Computed values

Nb6RuAu [Pm-3], neutral Nb vacancy, 32-atom cell | HISS | mean density of states in a window of roughly ±0.4 eV centred on E_F 0.548 states/eV per atom
Mg3YNi8 [R3m], Ca substituting for Mg (next to 4 Mg and 12 Ni), 1 in 12 | HSE (remark: doubtful: it includes the strain energy of another functional's geometry) | ΔE_sub 0.05 eV
Sc5Ni2Sn [Fmmm], cobalt incorporated on the nickel sublattice (Co_Ni), 1 of 8 replaced | MS1 (remark: doubtful: it includes the strain energy of another functional's geometry) | ΔE_sub 0.46 eV
cubic yttria [Ia-3], niobium incorporated on the yttrium sublattice (Nb_Y) (site 1 of 2), 1 of 16 replaced | PBEsol+SOC | total magnetic moment per cell 1.995 Bohr magnetons | largest on-site spin moment 1.301 Bohr magnetons | max. abs. orbital moment on a single atom 0.260 Bohr magnetons
Hf2S (dihafnium sulfide) [P63/mmc], niobium incorporated on the hafnium sublattice (Nb_Hf), 1 of 16 replaced | LAK (remark: doubtful: it includes the strain energy of another functional's geometry) | ΔE_sub 0.98 eV
(110)-oriented FeCoSb4 surface [P2/m], t_film = 5.6 Å | PBEsol+DMFT | max. long-lived d moment (PM state) 0.400 Bohr magnetons | largest equal-time local magnetic moment of any d shell 1.755 Bohr magnetons
(010)-oriented BiGaSe3 surface [P21/m], t_film = 15.6 Å | PBEsol+D3(BJ) (remark: doubtful: the cells may differ in a second way, such as a distortion that only some of them made, so their differences needn't come from the stated change) | ionization potential 5.24 eV
In8SeS7 [Pm], chlorine incorporated on the sulfur sublattice (Cl_S) (site 4 of 7), 1 of 14 replaced | HSE | ΔE_sub 0.80 eV
Ba3Tm2O5Cl2 [I4/mmm], neutral missing barium atom (V_Ba) (12-fold site), 24-atom host supercell, chemical potentials taken from the elemental phases | OFR2 (remark: doubtful: it includes the strain energy of another functional's geometry) | energy of formation 7.03 eV
Rh4Ge3Si [Pm], lead incorporated on the germanium sublattice (Pb_Ge) (site 3 of 3), 1 of 12 replaced | r²SCAN | mean density of states in a window of roughly ±0.4 eV centred on E_F 0.417 states/eV per atom
cubic calcium metasilicate perovskite [Pm-3m], rhenium incorporated on the calcium sublattice (Re_Ca), 1 of 7 replaced | GGA-PBEsol | total magnetic moment per cell 5 Bohr magnetons
Al2Rh2Ni3Ag [P-4m2] | r²SCAN | magnetic moment 0.20 μB/atom